Computed values

Formula & Symmetry & Case & Functional & Remark & Result \\
\hline
bare NiSi(010), in the setting Pnma, whose b is the shortest axis & - & surface Si atom (bonded to 4 Ni and Si, and to O of the adsorbate; level with the adsorbate-free surface's top heavy atom) beside intact adsorbed tBuOH, coverage 0.89 per nm² & r2SCAN on r2SCAN+rVV10 geometries & the thin slab distorts; the surface is metastable, as it has a lower form & Bader charge of Si (ground state) 0.79 e; Bader charge of Si (with the core hole, counting its charge) 0.10 e \\
Si₂H₆ on tetragonal MoSi₂(112), Si-terminated, precovered with C₆H₆ (1.8 nm⁻²) & - & A = 1.65 nm² & rev-vdW-DF2 & - & Si-H bond length within the adsorbate 1.50 Å; Si-Si bond length within the adsorbate 2.35 Å \\
h-boron nitride & #194 & B vacancy adjacent to substitutional Be on the B site, at the measured lattice, charge -1, spin 1/2, about C1 symmetry, nucleus: N with 3 B at 1.43 to 1.44 Å, 2.39 Å from the atom with the most spin & hybrid DFT (HSE06) & - & isotropic ¹⁴N hyperfine coupling a 12.4 MHz; axial ¹⁴N hyperfine coupling b (A∥ = a + 2b) 2.55 MHz; quadrupole coupling eQVzz/h of ¹⁴N -0.28 MHz; field-gradient asymmetry η 0.31; net spin on the atom (in its Voronoi cell) 0.039 electrons; net s spin on the atom (in its PAW sphere) 0.005 electrons \\
low-cristobalite SiO₂(101) (single-silanol coverage: 4.9 nm⁻²) & - & loss peak (mostly the symmetric O-H stretch of hydrogen-bonded OH2 bonded to La) in the infrared difference spectrum (after less before, reacting groups only, field normal to the surface, 20 cm-1 line width) of the step La-O-H* + HfCl4 → La-O-HfCl3* + HCl (earlier: LaCp3 binds at O-H and loses Cp as CpH, then H2O replaces the grafted group's Cp with OH, releasing CpH (twice)), simulation cell of 1.6 nm² & r2SCAN+rVV10 & not checked against measurements; other bonds also changed, which the equation doesn't show; the product may have lower forms & infrared intensity lost (per cell, as that of one line of the same height) 62 km/mol \\
acetic acid adsorbed on bare β-Si3N4(10-10) & - & intact molecule, surface coverage 0.76 nm^-2 & rev-vdW-DF2//r2SCAN+rVV10 & not checked against measurements; at best metastable, as a reacted form is lower in r2SCAN+rVV10; a bond of the surface opens & adsorption energy (negative if bound) -2.79 eV \\
cobalt–ligand bond scission Co(CH₃N(CH₃)CH₂CHN(CH₃)CH₃)Cl₂* → CoCl₂* + CH₃N(CH₃)CH₂CHN(CH₃)CH₃* on Co/Si-terminated CoSi₂(110) & - & - & r2SCAN+rVV10//rev-vdW-DF2 & this method puts whole depositions too far uphill & reaction energy (each species adsorbed separately) -0.76 eV \\
the reaction SiH3Cl* → SiH3* + Cl* on Si-terminated tetragonal WSi2(112) precovered with 16.9 F per nm² & - & 1.24 nm² cell & harmonic transition-state theory on optB88-vdW//rev-vdW-DF2 & the same calculation in rev-vdW-DF2 missed its lab check on clean surfaces' barriers; the surface itself rearranges; the layer rearranges into a higher form than its reference, and a lower one may exist; the layer has a lower arrangement that the search missed; may include a further rebuilding of the surface & log10 of the backward rate constant in s⁻¹ (300 °C, per site at unit coverages) -15.3 \\
AlN (P63mc) with Te on 1.39% of the N sites (6.7×10²⁰ cm⁻³) & - & periodic array of neutral dopants, at the undoped r2SCAN lattice, site symmetry m, no spin-orbit coupling & LAK on r2SCAN geometries & not checked against measurements & calculated mean energy of the minority-spin impurity band in the gap (above the valence band edge) 0.70 eV; calculated bottom of the minority-spin impurity band in the gap (above the valence band edge) 0.48 eV; calculated top of the minority-spin impurity band in the gap (above the valence band edge) 0.93 eV; filling of the minority-spin impurity band in the gap 100 %; share on Te of the minority-spin impurity band in the gap 39 %; share on Te's neighbors of the minority-spin impurity band in the gap 7 % \\
c-boron monoarsenide & - & substitutional Sc on the B site, defect charge of 0 & DFT (r2SCAN) & such values missed their lab check, which had only other elements; one k-point can split like atoms by about 0.3 eV & initial-state B 1s binding-energy shift from the perfect crystal (mean over 3 atoms 3.0 Å from the defect's centre) 0.29 eV; initial-state B 1s binding-energy shift from the perfect crystal (mean over 2 atoms 3.6 Å from the defect's centre) 0.00 eV; initial-state B 1s binding-energy shift from the perfect crystal (mean over 3 atoms 3.8 Å from the defect's centre) -0.12 eV \\
monoclinic hafnium(IV) oxide & - & substitutional Zr on the Hf site adjacent to substitutional Ta on the Hf site, charge -1, spin 1, about C1 symmetry, nucleus: Hf with 7 O at 2.06 to 2.25 Å, 3.39 Å from the atom with the most spin & r2SCAN on HSE06 geometries & - & net spin on the atom (in its Voronoi cell) 0.016 electrons \\
In–O bond-breaking reaction with two HF in aqueous etching of In₂O₃, modeled by the In(OH)₂(H₂O)-OIn(OH)₂(H₂O) cluster & - & 3 additional H2O treated explicitly, pre-associated etchant at 1 mol dm⁻³, initial addition of the new group to the metal as an alternative to the lowest route found & PBE0-D3(BJ)/SMD//B3LYP-D4 & this method missed its lab check; the metal has fewer neighbors than in many solids, so may react far more easily than its film; the metal may hold too few waters; ωB97M-V's barriers on metals are below measured ones; forms with a further bridge, which can be much lower, were left out & Gibbs energy barrier at 25 °C (largest rise from the reactants or any minimum reached first) 47.6 kJ/mol \\
(110)-oriented molybdenum with 1.2 × 10¹⁴ sulfur atoms/cm² added to its bare surface & - & recoil ejection of Mo from the surface, one trajectory following a 7.748 eV push of Mo directly away from the surface along its normal, 10 Mo-Mo and 1 Mo-S bonds holding it, 1.66 Å beneath the uppermost atom, 0.84 nm² cell at 0 K & r2SCAN molecular dynamics & - & rise of the Mo (at 146.1 fs) 3.55 Å; rise of the Mo (at 192.81 fs) 4.04 Å; rise of the Mo (at 252.26 fs) 4.52 Å \\
CuCl surface with (110) orientation & - & reaction Cu(CO)* + CO(g) → Cu(CO)2* at a top Cu atom (originally bonded to 3 Cl), cell area 1.60 nm² & ωB97M-V//r2SCAN+rVV10 & not checked against measurements; a state may be metastable; the whole slab distorted, so it may not be the real surface & reaction energy of the ligand's uptake 0.17 eV \\
Mo₃Si(110) slab with one Ir atom substituted at the Mo site 1.5 Å below its Si-terminated surface & - & - & BEEF-vdW on rescaled rev-vdW-DF2 geometries & the same calculation in rev-vdW-DF2 missed its lab check on pure metals & substitution energy (Ir taken from solid Ir, Mo returned to solid Mo) 0.38 eV; segregation energy (from the like site 4.1 Å deep, negative if this site is favored) -0.33 eV \\
elementary step *SiBrCl → *SiCl + *Br over Sc/Si-terminated ScSi(010) (lattice parameters ordered c < a < b) & - & - & optB88-vdW//rev-vdW-DF2 & not checked against measurements; a bond is so stretched that an adsorbate may be little more than its pieces & reaction energy (each species adsorbed separately) -1.22 eV \\
OH-terminated 4H-SiC(0001), one OH per outermost Si atom & - & ordered monolayer of the silanetriol C2H8O3Si (O-H* + R-Si(OH)3 → O-Si(OH)2R* + H2O, R = ethyl) & BEEF-vdW on rev-vdW-DF2 geometries & this kind of calculation missed its lab check; on the hexagonally stacked one of this polytype's two terraces; the silanes aren't cross-linked & packing density with the lowest energy per molecule (out of 3.49, 4.07 and 4.88) 3.49 molecules/nm² \\
rhombohedral LaAlO3 & R-3c & Ca on La's site next to Hf on Al's site, charge 0 & DFT (r2SCAN) & - & Bader charge of O (one atom 1.5 Å from the defect's centre) -1.46 e; Bader charge of O (one atom 1.8 Å from the defect's centre) -1.45 e; Bader charge of O (one atom 2.0 Å from the defect's centre) -1.45 e; Bader charge of O (mean over 3 atoms 3.0 Å from the defect's centre) -1.56 e; Bader charge of O (one atom 3.2 Å from the defect's centre, the lower in value of 2 sorts there) -1.56 e; Bader charge of O (one atom 3.2 Å from the defect's centre, the higher in value of 2 sorts there) -1.46 e \\
Cu(111) (clean surface) & - & C atom (bonded to O and Co, and to Cu of the surface; one of 2 alike) of intact adsorbed Co(CO)3(NO), areal coverage of 1.14 per square nanometer & RPBE ΔSCF on r2SCAN+rVV10 geometries & its lab check passed, but had no case like this & core-level C 1s binding energy (from the Fermi level, calibrated to one measured line) 285.95 eV \\
interstitial H near the interface of amorphous Al2O3 on amorphous SiO2 & - & 2.6 Å into the amorphous Al2O3 from interface 1, bonded to 1 O at charge +1, bonded to 2 Al at charge -1 & hybrid DFT (HSE06) & one site in one model; a metastable level; includes a wider rearrangement of the stack; the H stays a proton, with its electrons on the stack's own atoms; this method missed its lab check & transition level above valence band of amorphous Al2O3 (+1/0) 4.85 eV; transition level below conduction band of amorphous Al2O3 (+1/0) 0.58 eV; transition level above valence band of amorphous SiO2 (+1/0) 5.37 eV; transition level below conduction band of amorphous SiO2 (+1/0) 2.10 eV \\
Hf_In defect near the interface between amorphous HfO₂ and the amorphous In₂O₃ beneath it & - & z = 3.0 Å into a-In₂O₃ (z = 0 at interface 1), bonding neighbors: 6 O & hybrid DFT (HSE06) & one site in one model; the glass itself may hold the carrier; includes a wider rearrangement of the stack; involves a charge at which the stack's own anions bond to each other; not converged with the cell's size; includes rebonding & mass-weighted displacement ΔQ between the charge states (+3/+1) 26.3 amu^½ Å \\
AlH3(N(CH3)3) adsorbed on Al/Sc-terminated Al3Sc(111) precovered with 2.5 Me-amd per nm² & - & 2.03 nm² cell, Me-amd: N,N'-dimethylacetamidinate & rev-vdW-DF2 & the layer rearranges into a higher form than its reference, and a lower one may exist; it may split as it lands & longest Al-H bond length within the adsorbate 1.73 Å \\
RP Sr₄Ti₃O₁₀ & - & (001) film clamped to the lattice of LaNiO3, space group Cmce & DFT (PBEsol) & not checked against measurements; the Ruddlesden-Popper cell can't hold tilts that may lower it & lowest zone-center optical phonon (34-atom cell, no LO-TO splitting) 75 cm-1; highest zone-center optical phonon (34-atom cell, no LO-TO splitting) 858 cm-1 \\
low-density non-crystalline InGaZnO₄ (mass density 5.24 g/cm³) & - & O atom (bonded to 1 In, 2 Ga and 1 Zn; 3.77 Å from the defect) at interstitial H (charge -1; as a hydroxyl; nearest metals Zn at 2.6 Å, In at 2.7 Å, Ga at 3.4 Å, Ga at 3.5 Å and Zn at 3.6 Å) & HSE06 on r2SCAN geometries & such values missed their lab check; a learned potential made the glass; metals trap two of the electrons, and in HSE06 such forms are almost never as stable as charge +1; includes a lasting rearrangement of the glass & quadrupole coupling C_Q of ¹⁷O -3.57 MHz \\
zircon (ZrSiO₄) & - & substitutional Al on the Si site, charge 0, spin 1/2, about Cs symmetry, nucleus: O with 1 Si at 1.63 Å and 2 Zr at 2.13 to 2.31 Å, 2.8 Å from the atom with the most spin, mean of 2 alike & hybrid DFT (HSE06) & a lower, rearranged state exists & isotropic ¹⁷O hyperfine coupling a -4.84 MHz; axial ¹⁷O hyperfine coupling b (A∥ = a + 2b) -5.33 MHz; quadrupole coupling eQVzz/h of ¹⁷O 2.85 MHz; field-gradient asymmetry η 0.89; net spin on the atom (in its Voronoi cell) 0.028 electrons; net s spin on the atom (in its PAW sphere) 0.001 electrons \\
substitutional C on the Si site near the SiO₂/4H-SiC(11̄00) interface & - & z = 5.8 Å into a-SiO₂ (z = 0 at interface 1), bonding neighbors: 4 O & hybrid DFT (HSE06) & one site in one model; one charge is only metastable; includes a wider rearrangement of the stack; not converged with the cell's size; its depth differs with its charge; this method missed its lab check & transition level above valence band of 4H-SiC (0/-1) 4.12 eV; transition level below conduction band of 4H-SiC (0/-1) -0.98 eV; transition level above valence band of amorphous SiO2 (0/-1) 6.42 eV; transition level below conduction band of amorphous SiO2 (0/-1) 1.05 eV \\
theta-aluminum(III) oxide & - & Al vacancy adjacent to substitutional N on the O site, charge -3, spin 1/2, on the Al site with 4 O at a mean 1.77 Å and the O site with 3 Al at a mean 1.83 Å, about Cs symmetry, nucleus: N with 2 Al at 1.92 Å, part of the defect and with the most spin & DD-PBE0 on HSE06 geometries & - & isotropic ¹⁴N hyperfine coupling a 36.9 MHz; axial ¹⁴N hyperfine coupling b (A∥ = a + 2b) 40.3 MHz; quadrupole coupling eQVzz/h of ¹⁴N 5.19 MHz; net spin on the atom (in its Voronoi cell) 0.907 electrons \\
(111)-oriented germanium in which every top surface atom carries one H atom & - & etch step (*Ge)GeHCl2 + HCl(g) → *GeH + GeHCl3(g) (HCl breaking the last Ge-Ge back bond), in-plane cell area of 1.25 nm² & RPBE//r2SCAN+rVV10 & r2SCAN+rVV10 missed its lab check on barriers; a lower path may exist & activation barrier (from the adsorbed state) 1.97 eV; transition-state energy (relative to the separated reactants) 2.00 eV; reverse barrier (from the adsorbed products) 2.09 eV \\
a-Ga-Zn-O (cation ratio Ga:Zn = 1:2) & - & Zn atom (bonded to 4 O; 2.41 Å from the defect) at interstitial H (charge +1; as a hydroxyl; nearest metals Zn at 2.3 Å, Zn at 2.4 Å, Ga at 2.6 Å, Zn at 2.7 Å and Zn at 3.1 Å) & HSE06 on r2SCAN geometries & such values missed their lab check; a learned potential made the glass; includes a lasting rearrangement of the glass & quadrupole coupling C_Q of ⁶⁷Zn -20.1 MHz \\
rhombohedral Bi2Se3 & R-3m & interstitial B & DD-RSH-CAM & a lower state may be missing; a further charge may be stable; this method missed its lab check & highest stable charge 3 e; lowest stable charge 0.00 e \\
ruthenium monosilicide & #221 & dissolved Ta, element-rich limits at μ_i = μ_i(pure element) or where a vacancy formation energy reaches zero, other compounds neglected & DFT (r2SCAN) & this method missed its lab check; may not be converged with the cell's size; this route is in doubt & equilibrium activation energy of diffusion by Si vacancies, from its most stable site (Ru-rich) 4.33 eV; equilibrium activation energy of diffusion by Si vacancies, from its most stable site (Si-rich) 4.67 eV \\
an intermediate of the gas-phase ligand exchange Co(acac)2 + AlH(CH3)2 → CoH(acac) + Al(acac)(CH3)2 & - & quartet, with both the old and the new bonds; acac: acetylacetonate & PBE0-D3(BJ)//ωB97X-D3(BJ) & not checked against measurements & enthalpy at 298 K relative to the separated reactants -132.6 kJ/mol \\
a-Ga-Zn-O (cation ratio Ga:Zn = 1:1) & - & O atom (bonded to 2 Ga and 1 Zn; 2.87 Å from the defect) at an O vacancy holding two H (charge 0; as two H on metals; the missing O was bonded to 2 Ga and 1 Zn; nearest metals Ga at 1.7 Å, Ga at 2.9 Å, Ga at 3.1 Å, Zn at 3.6 Å and Ga at 3.7 Å) & DFT (r2SCAN) & such values missed their lab check; a learned potential made the glass; includes a lasting rearrangement of the glass; the sign means little, as η is near 1 & quadrupole coupling C_Q of ¹⁷O 4.06 MHz; field-gradient asymmetry η 0.93 \\